Calculated properties

Task: estimate the r²SCAN result for interstitial C at the asymmetric 61.9° grain boundary (1 -5 5)/(-7 -1 1) (Σ17) in fluorite CoSi2 (site ranked 14 of 107 from the most stable by a learned potential, 0.99 solute atoms per nm²).
Answer: d_min(C-Si) 1.86 Å and Voronoi cell volume of the C solute 10.1 Å³